r2SCAN predicts that the (110) surface of AgPdCa4 (P4/mcc, #124) (10.4 Å film) has an E_surf of 0.63 J/m2. MACE-MPA-0 (machine-learned potential) gives the (100) surface of BaFeSi3 (I4mm) (12.7 Å film) an E_surf of 0.85 J/m2. PET-MAD-S 1.6 (machine-learned potential) gives the (11-20) surface of In2TeSe (R-3m) (8.5 Å film) an E_surf of 0.30 J/m2. PET-OMat-S (machine-learned potential) predicts that the (100) surface of Ni2RhRu (I-4m2, #119) (3.6 Å film) has an E_surf of 2.40 J/m2. r2SCAN predicts that the (101) surface of La3Ta2N6 (I4/mmm) (4.0 Å film) has an E_surf of 1.31 J/m2. optPBE-vdW gives the (10-10) surface of MgYPd4Sn2 (R-3m) (6.7 Å film) (remark: doubtful: it includes the strain energy of another functional's geometry) an E_surf of 1.21 J/m2. SOGGA gives the (101) surface of YV2Al4 (I4/mmm) (8.2 Å film) (remark: doubtful: it includes the strain energy of another functional's geometry) an E_surf of 1.99 J/m2. r2SCAN gives the (110) surface of RhBi4 (P4/nbm) (6.6 Å film) an E_surf of 0.43 J/m2. MS0 predicts that the (110) surface of Ag2BaSb2 (P4/nmm, #129) (7.2 Å film) (remark: doubtful: it includes the strain energy of another functional's geometry) has an E_surf of 0.62 J/m2. mBEEF predicts that the (001) surface of pyrite PdN2 (Pa-3) (12.1 Å film) (remark: doubtful: it includes the strain energy of another functional's geometry) has an E_surf of -1.91 J/m2. r2SCAN gives the (010) surface of PdZrSrTe3 (P21/m, #11) (4.1 Å film) an E_surf of 0.44 J/m2. PBEsol+D3(BJ) gives the (100) surface of GaIn2P2Sb (I-4m2, #119) (10.5 Å film) (remark: doubtful: it includes the strain energy of another functional's geometry) an E_surf of 0.79 J/m2. r2SCAN gives the (11-20) surface of InAl3Sb4 (R3m) (8.8 Å film) an E_surf of 0.56 J/m2. HISS gives the (11-20) surface of FeCo3Ni2 (P3m1) (7.4 Å film) (remark: doubtful: it includes the strain energy of another functional's geometry) an E_surf of 1.23 J/m2. PBEsol predicts that the (11-20) surface of CaHgI2 (R-3m) (11.0 Å film) has an E_surf of 0.21 J/m2. PBEsol gives the (11-20) surface of Sr2AsCl (R-3m, #166) (11.1 Å film) an E_surf of 0.72 J/m2. HSE06 gives the (11-20) surface of ordered Sr0.375Ca0.625 (R-3m, #166) (8.0 Å film) (remark: doubtful: it includes the strain energy of another functional's geometry) an E_surf of 0.45 J/m2. PET-MAD-S 1.6 (machine-learned potential) gives the (100) surface of ordered AlP0.2As0.2Sb0.6 (Imm2, #44) (8.4 Å film) an E_surf of 0.70 J/m2. LDA gives the (11-20) surface of Mo2Ta2CN (P-3m1, #164) (9.3 Å film) (remark: doubtful: it includes the strain energy of another functional's geometry) an E_surf of 3.14 J/m2. MACE-MPA-0 (machine-learned potential) predicts that the (11-20) surface of GaAuCr4C2 (P-6m2, #187) (4.3 Å film) has an E_surf of 2.12 J/m2. r²SCAN+D3(BJ)+SOC gives the (100) surface of Pd2Sc2Ge (C2/c, #15) (8.5 Å film) (remark: doubtful: it includes the strain energy of another functional's geometry) an E_surf of 1.87 J/m2. HSE06 predicts that the (11-20) surface of HfNbCSn (P-3m1) (8.2 Å film) (remark: doubtful: it includes the strain energy of another functional's geometry) has an E_surf of 2.20 J/m2. LDA gives the (001) surface of BeCsF3 (P212121, #19) (6.5 Å film) (remark: doubtful: it includes the strain energy of another functional's geometry) an E_surf of 0.17 J/m2. r²SCAN+SOC gives the (110) surface of ordered Zr0.8Ti0.2In (P4/mmm, #123) (4.4 Å film) (remark: doubtful: it includes the strain energy of another functional's geometry) an E_surf of 1.37 J/m2. HSEsol predicts that the (001) surface of Nb2Ti (I4/mmm, #139) (9.6 Å film) (remark: doubtful: it includes the strain energy of another functional's geometry) has an E_surf of 2.67 J/m2. HSEsol+SOC gives the (110) surface of Pb6S5Te (P2/m) (7.3 Å film) (remark: doubtful: it includes the strain energy of another functional's geometry) an E_surf of 0.28 J/m2. HSE06 predicts that the (010) surface of AlAg2Mn2S6 (C2/m, #12) (5.1 Å film) (remark: doubtful: it includes the strain energy of another functional's geometry) has an E_surf of 0.42 J/m2. MACE-MPA-0 (machine-learned potential) gives the (101) surface of RhYPO (P4/nmm, #129) (10.5 Å film) an E_surf of 0.89 J/m2. LDA predicts that the (101) surface of Al4FeSc2Ge2 (I4/mmm, #139) (7.8 Å film) (remark: doubtful: it includes the strain energy of another functional's geometry) has an E_surf of 1.73 J/m2. LDA gives the (11-20) surface of LiTl2GaF6 (P-3m1) (11.7 Å film) (remark: doubtful: it includes the strain energy of another functional's geometry) an E_surf of 0.21 J/m2. PBEsol gives the (100) surface of RhIr2Fe (I4/mmm, #139) (5.7 Å film) an E_surf of 3.14 J/m2. PBEsol predicts that the (100) surface of ordered Hg0.2Zn0.8S0.8Se0.2 (Imm2, #44) (3.9 Å film) has an E_surf of 0.34 J/m2.